Calculated properties

compound, space group, case, method, remark, result
Y3Sc3In2N8, Pm, "Hg_In center (site 1 of 2), site fraction 1/4", DFT-HSE06, -, calculated largest eigenvalue gap in the neighborhood of the Fermi level 1.200 eV; calculated HOMO-LUMO gap 0.000 eV
Au2AgZn, R-3m, "(11-20)-oriented surface, film 8.6 angstroms in thickness", DFT (LDA), -, vacuum work function 4.45 eV
FeNiSe4, C2/m, "sheet, 2 layers", HSEsol, -, calculated band-gap energy 0.00 eV
Ti8In, I4/mmm, "(100)-oriented surface, film 17.7 angstroms in thickness", r2SCAN+D3(BJ)-ATM, doubtful: it includes the strain energy of another functional's geometry, surface energy γ 2.50 J/m^2